Simulation summary

formula; symmetry; functional; Pugh's ratio B/G; speed of longitudinal sound waves [km/s]; transverse acoustic velocity [km/s]; average acoustic velocity [km/s]; Debye temperature (Θ_D) [K]; κ_L,min [W/m-K]
SrPt₂S₄; P2₁/m, no. 11; DFT (r2SCAN); 2.84; 3.55; 1.74; 1.95; 209; 0.50
CaMg2Ti2O7; Cmc21; DFT (r2SCAN); 1.81; 8.75; 4.93; 5.49; 743; 2.1